According to MACE-MPA-0 (machine-learned potential), Zr₃ZnO (Cmcm) has a ΔHf of -1.24 eV atom⁻¹.

At the rVV10 level, Zr2Se3Te (Cc) shows a ΔHf of -1.18 eV atom⁻¹.

According to SCAN+rVV10, Y2AlCo3 (R-3m) has a ΔHf of -0.22 eV atom⁻¹.

According to HSE06, V₃WAl₂C₂ (P3m1) (remark: doubtful: it includes the strain energy of another functional's geometry) has a ΔHf of -0.50 eV atom⁻¹.

At the r2SCAN+rVV10 level, CrMo₂CN₂ (P6̄m2) shows a ΔHf of -0.43 eV atom⁻¹.

According to r2SCAN+D3(BJ)-ATM, majindeite (Mg₂Mo₃O₈) (remark: doubtful: a label or description may not fit the structure that was computed) has a ΔHf of -2.39 eV atom⁻¹.

According to SevenNet-l3i5 (machine-learned potential), a 2D form of In₂Sb₂Se₃Te₃ (P1) (layer count 1) (remark: doubtful: it includes the strain energy of another functional's geometry) has a ΔHf of -0.29 eV atom⁻¹.

At the SG4 level, BaPd₂Ag₄ (I4/mmm) (remark: doubtful: it includes the strain energy of another functional's geometry) shows a ΔHf of -0.14 eV atom⁻¹.

At the SevenNet-0 (machine-learned potential) level, TaO2 (I41/a) shows a ΔHf of -2.64 eV atom⁻¹.

According to PBEsol, Y₃Sb₂Te (P3̄m1) has a ΔHf of -1.31 eV atom⁻¹.

At the PBEsol level, Y₂Co₂In (P4/mbm) shows a ΔHf of -0.29 eV atom⁻¹.

According to r2SCAN, MoRu₃Ge₄ (R3) has a ΔHf of -0.19 eV atom⁻¹.

According to LDA, Ba₃In₂As₂P₂ (Cm) (remark: doubtful: it includes the strain energy of another functional's geometry) has a ΔHf of -0.86 eV atom⁻¹.

At the LDA level, NaSi₆ (Cmcm) shows a ΔHf of 0.00 eV atom⁻¹.

According to PET-OMat-S (machine-learned potential), InGa₃Al₂P₃Sb₂As (P1) has a ΔHf of -0.26 eV atom⁻¹.

According to MACE-MPA-0 (machine-learned potential), Hf₄ZrCu (P4/mmm) has a ΔHf of -0.05 eV atom⁻¹.

At the HSE06 level, Sc₃HfZr₂Ir₆ (Cmmm) shows a ΔHf of -1.10 eV atom⁻¹.

According to PET-OMAD-S (machine-learned potential), Nb₂WMo₆ (C2/m) has a ΔHf of -0.06 eV atom⁻¹.

At the PET-OMat-S (machine-learned potential) level, Hf2Ni4ZnGa (P-3m1) shows a ΔHf of -0.52 eV atom⁻¹.

According to HSE06, NbVMoSi (Ama2) has a ΔHf of -0.49 eV atom⁻¹.

At the PBEsol level, MgBi2O4 (C2/m) shows a ΔHf of -1.64 eV atom⁻¹.

At the PBEsol level, HfZr₅C₃O₂ (Cm) shows a ΔHf of -1.63 eV atom⁻¹.

At the r2SCAN level, Sr2PdNiAs4 (Amm2) shows a ΔHf of -0.85 eV atom⁻¹.

At the HSE06 level, SrH₂F₄ (Fddd) shows a ΔHf of -2.75 eV atom⁻¹.